DFT results

## CoPt3Ni3 [Imm2], on the lattice of CoAu3Ni3
HSE06 results
computed energy gap: 0.00 eV

## Fe3Pt [Pm-3n], spins parallel
LDA results
computed energy gap: 0.00 eV

## Hf6SnBi2 [P-6]
r2SCAN+SOC results
computed energy gap: 0.00 eV

## tetragonal CHN [I4mm], at 2 GPa
PBE0 results
computed energy gap: 8.97 eV

## K2TeBrCl5 [I4mm], -2.4% uniaxial strain along [100]
HSE06 results
computed energy gap: 3.15 eV

## MgGeAs2 [I-42d], +1.2% biaxial strain in the (100) plane
GLLB-SC results
computed energy gap: 1.56 eV

## ScGaO3 [P63/mmc]
WC results
computed energy gap: 2.07 eV

## Ti3NbO8 [Cmmm]
r2SCAN results
computed energy gap: 0.00 eV